First-principles data

Calculations on an O atom (bonded to 2 In and 1 Zn at 1.93 to 2.06 Å) in amorphous InGaZnO4 (cooled at 3 K/ps) (defect-free, quenched sample 1) with HSE06 on r2SCAN geometries (remark: such values missed their lab check; a learned potential made the glass) yield a ¹⁷O QCC (C_Q) of 5.28 MHz.